First-principles data

Formula & Symmetry & Theory & Energy spacing of the two uppermost valence bands [eV] \\
\hline
Hg(AsF$_6$)F & P2$_1$/c, No. 14 & r²SCAN+rVV10 & 0.00 \\
Fr2YCuBr6 & Fm-3m & r²SCAN+rVV10 & 0.00 \\
SrAgScTe$_2$Se & Cmcm, No. 63 & r²SCAN+rVV10 & 0.11 \\
Cs$_3$HIBr & P2$_1$/m, No. 11 & r²SCAN+rVV10 & 0.00 \\
silver tetrachlorogallate & I$\bar{4}$, No. 82 & r²SCAN+rVV10 & 0.00 \\
C$_{22}$H$_{20}$N$_6$O$_{10}$Zn & P$\bar{1}$, No. 2 & r²SCAN+rVV10 & 0.67 \\
RbTaBr$_6$ & F$\bar{4}$3m, No. 216 & r²SCAN+rVV10 & 0.00 \\
Y2As4O9 & P-1 & r2SCAN & 0.10 \\
samarium oxide bromide & P4/nmm, No. 129 & r²SCAN+rVV10 & 0.00 \\
Tl3TbAs2O6 & P-3m1 & r2SCAN & 0.04 \\
Na2SbBr5 & C2 & r²SCAN+rVV10 & 0.64 \\
ordered BaHf$_{0.5}$Ti$_{0.5}$S$_3$ & Fm$\bar{3}$m, No. 225 & r2SCAN & 0.00 \\
HfFeRuSi & F$\bar{4}$3m, No. 216 & r2SCAN & 0.00 \\
RuFeTa2As2 & Pm & r2SCAN & 0.03 \\
Sr$_2$NiHfO$_6$ & Fm$\bar{3}$m, No. 225 & r²SCAN+U & 0.00 \\
C$_{14}$H$_{14}$N$_2$O$_2$S$_2$ & P$\bar{1}$, No. 2 & r²SCAN+rVV10 & 0.00 \\